r2SCAN meta-GGA predicts that Ag$_2$B$_2$S$_3$Se (space group C2) (C2 configuration, 46% heteroatomic pairs) (remark: doubtful: a label or description may not fit the structure that was computed) has a calculated electronic band gap of 2.17 eV.

DSH gives BrCd$_2$Cl$_3$O$_4$Pb$_4$ (space group P1) (+0.75% isotropic strain within the (010) plane) a calculated direct gap E$_g$,dir of 4.219 eV.

r2SCAN+rVV10 predicts that NbSe$_4$W (space group Cm) has an E$_{form}$ of -0.79 eV/atom.

HSE06 hybrid DFT gives Lu$_6$O$_{12}$Te (space group R-3) (remark: doubtful: two programs disagree under PBEsol) a calculated electronic band gap of 4.62 eV.

r2SCAN+rVV10 predicts that Lu2Ge2O5 (space group P-3m1) has an E$_{form}$ of -2.29 eV/atom.

PET-OMat-S (machine-learned potential) gives B$_6$Sr (space group Pm-3m) (under uniaxial strain of -1.5% in the [110] direction) a ΔE vs. the undeformed cell of 1.683 meV atom⁻¹ and a tension-positive uniaxial stress of -3.412 GPa.

HSE06 hybrid DFT gives Al$_2$NbO$_8$V (space group Pmma) (+2.4% isotropic strain within the (001) plane) an average volume per atom of 11.5 A^3/atom.

HSE03 predicts that HfO$_2$TiZr$_2$ (space group P1) has a calculated electronic band gap of 0.00 eV.

PET-OMat-S (machine-learned potential) predicts that NiPt$_2$Sc (space group I4/mmm) has an isotropic shear modulus μ (Hill approximation) of 67.63 GPa, a polycrystalline Young's modulus (Hill) of 179.2 GPa, a c$_{11}$ of 226.4 GPa, a c$_{12}$ of 138.6 GPa, a c$_{13}$ of 143.0 GPa and a c$_{33}$ of 236.2 GPa.

DFT (PBEsol) predicts that Rb2UBr6 (space group Fm-3m) (+4.5% biaxial strain in the (001) plane) has an average volume per atom of 36.8 A^3/atom.

DFT (PBEsol) gives Sn$_2$Ta (space group Fddd) an elastic Debye temperature θ$_D$ of 275.3 K.

optPBE-vdW predicts that Co$_3$Ga$_6$Ni$_2$Rh (space group I4/mmm) (+3% isotropic strain within the (110) plane) has a magnetic moment per atom of 0.12 μB per atom.

r2SCAN meta-GGA gives Ag3Ni2F7 (space group I4/mmm) (at 16 GPa) an average volume per atom of 11.4 A^3/atom.

PET-OMat-S (machine-learned potential) gives NiPt$_4$RuSi$_4$ (space group Amm2) an E$_{form}$ of -0.56 eV/atom.

PET-OMat-S (machine-learned potential) predicts that Ag$_3$Ta (space group P-6m2) has an average volume per atom of 17.9 A^3/atom.

r2SCAN meta-GGA gives Co$_5$Nb$_4$V (space group P4/mmm) (fixed Nb$_4$VRh$_5$ cell) a near-Fermi-level density of states (DOS, window half-width ≈ 0.2 eV) of 1.074 states/eV per atom.

DD-r2SCANH predicts that Al3N2As (space group Cmc21) (+2.25% biaxial strain in the (001) plane, other dimensions held) has a calculated electronic band gap of 2.91 eV.

r2SCAN+SOC predicts that Al$_5$W (space group R32) (+1% isotropic strain within the (10-10) plane) has a near-Fermi-level density of states (DOS, window half-width ≈ 0.2 eV) of 0.257 states/eV per atom, a ΔE vs. the undeformed cell of 2.885 meV atom⁻¹ and an average in-plane stress (tensile positive) of 3.042 GPa.

DFT (PBEsol) predicts that BaCaSe$_3$Zn (space group P1) (P1 configuration, 67% heteroatomic pairs) has an E$_{form}$ of -1.50 eV/atom.

HSE06 hybrid DFT predicts that Br$_2$Cl$_2$Cs$_2$F$_2$Pb (space group Fmmm) has an average volume per atom of 33.2 A^3/atom.

DFT (PBEsol) gives Ba$_3$O$_6$W (space group Fm-3m) an average volume per atom of 17.0 A^3/atom.

SevenNet-l3i5 (machine-learned potential) gives In$_2$Te (space group Cmcm) (at p = 4 GPa) an average volume per atom of 28.1 A^3/atom.

HSE06 hybrid DFT predicts that SnGe12Si (space group R3m) (at 4 GPa) has a calculated electronic band gap of 0.38 eV.

DFT (PBEsol) gives AlAs$_2$In$_4$P$_3$ (space group I-4m2) an average volume per atom of 25.4 A^3/atom.